First-principles data

| Compound | System | Functional | Mean length of its Al-O bonds to the surface (before the kick) [Å] | Al-O bond length within the group (before the kick) [Å] | O-H bond length within the group (before the kick) [Å] | Total Bader charge of the group (before the kick) [e] | Bader charge of the kicked Al (before the kick) [e] | Mean Bader charge of the O bonded to it (before the kick) [e] |
|---|---|---|---|---|---|---|---|---|
| hydroxylated α-Al2O3(0001), with 5.1 terminal OH and 5.1 bridging OH per nm² | recoil ejection of Al(OH) from the surface, entire Al(OH) fragment knocked perpendicularly away from the surface, initially held by 3 Al–O bonds with its Al atom 2.31 Å lower than the highest atom, lateral cell area 1.37 nm², 0 K | DFT-r2SCAN | 1.78 | 1.70 | 0.96 | 1.66 | 2.47 | -1.62 |